Simulation summary

Crystal & Symmetry & System & Theory & Remark & Formation energy [eV per atom] & observed \\
\hline
Sb0.75Bi0.25Te & P-3m1 & random alloy & r²SCAN+rVV10 & - & -0.1 & - \\
(Ga$_{x}$Al$_{1-x}$)$_{2}$O$_{3}$ (x = 0.104) & C2/m & random alloy & DFT (r2SCAN) & - & -3.2 & - \\
Mo5O14 & P-1 & - & r²SCAN+U & - & -1.9 & - \\
Mo(Se$_{1-x}$Te$_{x}$)$_{2}$ (x = 0.2575) & R3m & random alloy & r²SCAN+rVV10 & - & -0.6 & - \\
ZrCrP & Pnma & - & DFT (r2SCAN) & - & -1.0 & - \\
Tb2S2IBr & Pmm2 & - & r²SCAN+rVV10 & - & -2.2 & - \\
silver subfluoride (Ag2F) & P-3m1 & - & DFT (r2SCAN) & - & -0.8 & formation enthalpy -211 kJ/mol, or -0.729 eV/atom (298.15 K) \\
PbIn$_{2}$F$_{4}$ & I4/mmm & - & r²SCAN+rVV10 & - & -2.2 & - \\
W$_{x}$Mo$_{1-x}$S$_{2}$ (x = 0.619) & P6$_{3}$/mmc & random alloy & r²SCAN+rVV10 & - & -0.9 & - \\
SrZrO3 & Cmcm & - & DFT (r2SCAN) & - & -3.6 & SrZrO3 (Pnma): formation enthalpy -1767.3 kJ/mol (298 K) \\
Gd$_{x}$Bi$_{1-x}$VO$_{4}$ (x = 0.25) & I4$_{1}$/amd & random alloy & DFT (r2SCAN) & - & -2.4 & - \\
(Co$_{x}$Rh$_{1-x}$)$_{2}$MnSn (x = 0.75) & Fm$\bar{3}$m & random alloy & DFT (r2SCAN) & - & -0.2 & - \\
alpha-MoO$_{3}$ & - & - & r²SCAN+rVV10 & - & -2.1 & formation enthalpy -745 kJ/mol (orthorhombic, 298 K) \\
CuAl0.75In0.25Se2 & I-42d & random alloy & DFT (r2SCAN) & - & -0.7 & - \\
Fe0.25Mn0.75Al6 & Cmcm & random alloy & DFT (r2SCAN) & - & -0.1 & - \\
Hf$_{2.5}$Sc$_{2.5}$Ga$_{3}$ & P6$_{3}$/mcm & random alloy & DFT (r2SCAN) & The cell didn't keep the structure that is given, since the atoms of one kind of site moved 0.18 Å together, so its values are those of a distorted form & -0.5 & - \\
Hf$_{2}$Ge$_{0.75}$Ga$_{0.25}$ & I4/mcm & random alloy & DFT (r2SCAN) & - & -0.7 & - \\
CrSeS & P2$_{1}$/m & - & r²SCAN+rVV10 & - & -0.7 & - \\
(Ti$_{x}$Cr$_{1-x}$)$_{2}$GeC (x = 0.25) & P6$_{3}$/mmc & random alloy & DFT (r2SCAN) & - & -0.2 & - \\
AgIn$_{x}$Al$_{1-x}$Te$_{2}$ (x = 0.5) & I$\bar{4}$2d & random alloy & r²SCAN+rVV10 & - & -0.4 & - \\
CmHCl$_{2}$ & R3m & - & r²SCAN+rVV10 & - & -2.0 & - \\
Bi$_{4}$FeS$_{7}$ & C2/m & - & DFT (r2SCAN) & - & -0.4 & - \\
V$_{2}$SiO$_{4}$ & Pnma & - & r²SCAN+U & - & -2.6 & - \\
Ba$_{2}$V$_{0.75}$Fe$_{0.25}$O$_{4}$ & P2$_{1}$/c & random alloy & r²SCAN+U & - & -2.9 & - \\